Calculated properties

tetragonal Hf$_{4}$CN (110) surface in I4$_{1}$md, No. 109, 5.3 Å film by PBEsol => work function 3.48 eV
Sc$_{3}$SiSe, film with its surfaces parallel to the (100) planes, about 15 Å thick (on the ordered crystal's own axes), with Y for the outermost Sc by r2SCAN => work function 2.83 eV
cubic TiPtCuAl (110) surface in F-43m, No. 216, 10.8 Å film by r2SCAN+SOC => work function 4.39 eV
tetragonal Fe$_{3}$Al$_{5}$ (110) surface in P4/mmm, No. 123, 4.1 Å film by r2SCAN+SOC => work function 4.41 eV
tetragonal Mg$_{2}$Ir$_{2}$Si (100) surface in P4/mbm, No. 127, 12.2 Å film by HSE06 => work function 4.08 eV
SrAu$_{5}$Zn, film with its surfaces parallel to the (100) planes, about 11 Å thick, with Pd for the outermost Au by HSE06 => work function 4.00 eV
tetragonal La$_{2}$ScTe$_{2}$S$_{2}$ (100) surface in I4/mmm, No. 139, 9.5 Å film by LDA => work function 3.60 eV
CaTaN2 in R-3m, (10-10) surface, 5.4 Å film by r2SCAN+SOC => work function 3.74 eV
tetragonal CaRhSb$_{2}$ (100) surface in P4/nmm, No. 129, 10.8 Å film by HSE12 (remark: doubtful) => work function 4.14 eV
tetragonal TaAuAl (100) surface in P4/nmm, No. 129, 8.5 Å film by r2SCAN+SOC => work function 4.07 eV
ZrTi4 in I4/m, (100) surface, 13.1 Å film by r2SCAN => work function 3.58 eV
hexagonal Pt$_{2}$Si$_{3}$ (10-10) surface in P6$_{3}$/mmc, No. 194, 6.8 Å film by r2SCAN => work function 4.88 eV
trigonal Mg$_{6}$Pt$_{2}$Ag (10-10) surface in P-3m1, No. 164, 8.0 Å film by r2SCAN+SOC => work function 3.85 eV
tetragonal NbRu$_{3}$Ge$_{2}$ (101) surface in P4/mmm, No. 123, 11.4 Å film by mBEEF => work function 4.57 eV
rhombohedral MgVN$_{2}$ (11-20) surface in R-3m, No. 166, 5.8 Å film by SCAN+rVV10 => work function 3.36 eV
tetragonal Sc$_{2}$BiO$_{2}$ (101) surface in I4/mmm, No. 139, 3.5 Å film by PBEsol => work function 3.73 eV
TiNb in P4/nmm, (110) surface, 9.2 Å film by r2SCAN => work function 4.58 eV
tetragonal Hf$_{4}$RuZn$_{3}$ (110) surface in P4/mmm, No. 123, 6.9 Å film by HSE06 => work function 4.41 eV
cubic Y$_{6}$Al$_{2}$N (111) surface in Fm-3m, No. 225, 21.9 Å film by HSE06 => work function 3.55 eV
rhombohedral SrLaTeSe (11-20) surface in R3m, No. 160, 4.4 Å film by r2SCAN => work function 2.33 eV
TiSnSSe3, neutral S vacancy (3-fold site) in a sheet, 36-atom cell by HSE06 (remark: doubtful) => work function 5.44 eV
tetragonal Zr$_{6}$AuAg (100) surface in I4/mmm, No. 139, 9.0 Å film by PBEsol => work function 3.91 eV
CuAsSe2 in Pnma, sheet, 2 layers by optB86b-vdW => work function 4.67 eV
WAs2 in Cmc21, (010) surface, 17.6 Å film by MS-B86bl => work function 4.74 eV
Fe6SiGe2 in P-62m, (10-10) surface, 5.6 Å film by PBEsol+SOC => work function 4.74 eV
TaNbAgS4 in P3m1, sheet, 1 layer by HSE06+D3(BJ) (remark: doubtful) => work function 6.02 eV
WIr, (110) film, about 8 Å thick, with Rh for the outermost Ir by TASK => work function 3.71 eV
trigonal Fe$_{2}$Ni$_{7}$ (0001) surface in P-31m, No. 162, 6.0 Å film by BEEF-vdW => work function 5.09 eV
cubic Ti$_{2}$Rh$_{6}$B (111) surface in Fm-3m, No. 225, 9.0 Å film by r2SCAN => work function 5.19 eV
YZnSn$_{2}$, film with its surfaces parallel to the (100) planes, about 9 Å thick, with Ge for the outermost Sn by r2SCAN => work function 3.89 eV
tetragonal V$_{3}$Si$_{2}$ (100) surface in P4/mbm, No. 127, 12.6 Å film by MS1 => work function 4.42 eV
orthorhombic Au$_{8}$Ag$_{3}$Al$_{2}$ (010) surface in Cmmm, No. 65, 7.5 Å film by HSE12 (remark: doubtful: the k-mesh, or the interpolation on it, may be too coarse) => work function 4.20 eV